Simulation summary

r2SCAN on a learned potential's geometries run on excess carbon atom in a-TaC, ensemble average over cells (remark: the chain of hops may not join up in DFT; exchange with the host's own atoms wasn't searched, and may be easier; a learned potential made the glass) finished: mean hop length along the easiest endless path = 1.2 Å
r2SCAN on a learned potential's geometries run on excess sulfur atom in a-WN, ensemble average over cells (remark: an unconverged hop may be higher; a learned potential made the glass) finished: mean hop length along the easiest endless path = 1.1 Å